| Formula | Case | Method | Shortest non-bonded adsorbate F to surface Ru distance [Å] | Largest change in C–F bond distance upon adsorption [Å] |
|---|---|---|---|---|
| CF₄ on the Ru(0001) surface covered by one monolayer of H occupying fcc threefold hollows | not dissociated, surface concentration 0.99E14 cm-2 | r²SCAN+rVV10 | 3.64 | -0.001 |